DFT results

Nb (space group Im-3m), free-standing (100) slab, 0.66 nm thick,, 4 atomic layers by r2SCAN meta-GGA (remark: magnetic here, unlike the bulk, perhaps spuriously; functionals differ widely on its moments) => maximum magnetic moment per atomic site 0.64 μ_B, algebraically smallest magnetic moment on any atom (largest moment defined as positive) -0.05 μ_B, sum of local magnetic moments per 4-atom cell 1.18 μ_B
an adlayer of PF3 on Co/Si-terminated CoSi(100), 1.17 nm² cell by RPBE//rev-vdW-DF2 (remark: not checked against measurements; at best metastable in rev-vdW-DF2; a forced packing, past saturation) => adsorption energy per adsorbate averaged over the adlayer, 6.0 per square nanometre, negative if bound -0.39 eV
isolated neutral Ti–Cu diatomic system, lowest electronic state found, relative to the separate atoms by scalar-relativistic MP2 (remark: not checked against measurements; less sure, as one determinant describes the pair poorly) => interatomic potential at 1.2 Å 26.98 eV, interatomic potential at 1.3 Å 16.26 eV, interatomic potential at 1.4 Å 10.17 eV, interatomic potential at 1.5 Å 6.557 eV, interatomic potential at 1.6 Å 4.056 eV, interatomic potential at 2 Å -0.390 eV
the Σ11 (7 7 10)/(1 1 14)[1-10] asymmetric tilt grain boundary in bcc Ta by r2SCAN meta-GGA (remark: not checked against measurements) => bulk cleavage energy on the grain boundary planes 5.75 J/m^2